BaSr2Tc3O9 in I4/mmm, no. 139
functional: the RPA on the spins' coupling (on r2SCAN+U's orbitals)
RPA ferromagnetic stabilization energy: -417 meV per magnetic atom
RPA superexchange coupling across one anion: -69.5 meV

La6Cr6O17 in C2, no. 5
functional: the RPA on the spins' coupling (on r2SCAN+U's orbitals)
RPA ferromagnetic stabilization energy: -182 meV per magnetic atom

FePdTeO6 in P312, no. 149
functional: the RPA on the spins' coupling (on r2SCAN+U's orbitals)
remark: too small to rank the orders
RPA ferromagnetic stabilization energy: -3 meV per magnetic atom

diiron nickel tetraoxide in I2_12_12_1, no. 24
functional: the RPA on the spins' coupling (on r2SCAN+U's orbitals)
RPA ferromagnetic stabilization energy: -190 meV per magnetic atom

AlCrO3 in R-3, no. 148
functional: the RPA on the spins' coupling (on r2SCAN+U's orbitals)
RPA ferromagnetic stabilization energy: -73 meV per magnetic atom

rubidium ferrite in Pna2_1, no. 33
functional: the RPA on the spins' coupling (on r2SCAN+U's orbitals)
RPA ferromagnetic stabilization energy: -332 meV per magnetic atom
RPA superexchange coupling across one anion: -82.9 meV

MoPO4 in P-1, no. 2
functional: the RPA on the spins' coupling (on r2SCAN+U's orbitals)
RPA ferromagnetic stabilization energy: -188 meV per magnetic atom

LiMoO2 in Fd-3m
functional: the RPA on the spins' coupling (on r2SCAN+U's orbitals)
RPA ferromagnetic stabilization energy: -430 meV per magnetic atom

V2SiO4 in Pnma, no. 62
functional: the RPA on the spins' coupling (on r2SCAN+U's orbitals)
RPA ferromagnetic stabilization energy: -64 meV per magnetic atom

VSiO3 in C2/c, no. 15
functional: the RPA on the spins' coupling (on r2SCAN+U's orbitals)
RPA ferromagnetic stabilization energy: -141 meV per magnetic atom

FeIn2AlO6 in Pmmn, no. 59
functional: the RPA on the spins' coupling (on r2SCAN+U's orbitals)
RPA ferromagnetic stabilization energy: -87 meV per magnetic atom
RPA superexchange coupling across one anion: -43.7 meV

CuSe4S2Br2 in P-1
functional: the RPA on the spins' coupling (on r2SCAN+U's orbitals)
remark: too small to rank the orders
RPA ferromagnetic stabilization energy: -1 meV per magnetic atom

spinel MnFe2O4 in Fd-3m
functional: the RPA on the spins' coupling (on r2SCAN+U's orbitals)
RPA ferromagnetic stabilization energy: -161 meV per magnetic atom
RPA superexchange coupling across one anion: -20.2 meV

vanadium(IV) fluoride in I4/mmm, no. 139
functional: the RPA on the spins' coupling (on r2SCAN+U's orbitals)
RPA ferromagnetic stabilization energy: -24 meV per magnetic atom
RPA superexchange coupling across one anion: -6.1 meV

4H-strontium manganese trioxide
functional: the RPA on the spins' coupling (on r2SCAN+U's orbitals)
RPA ferromagnetic stabilization energy: -104 meV per magnetic atom

Fe3ScO6 in R-3
functional: the RPA on the spins' coupling (on r2SCAN+U's orbitals)
RPA ferromagnetic stabilization energy: -221 meV per magnetic atom

BeMnO3 in R-3, no. 148
functional: the RPA on the spins' coupling (on r2SCAN+U's orbitals)
RPA ferromagnetic stabilization energy: -27 meV per magnetic atom

CsCoO2 in C2/c, no. 15
functional: the RPA on the spins' coupling (on r2SCAN+U's orbitals)
RPA ferromagnetic stabilization energy: -245 meV per magnetic atom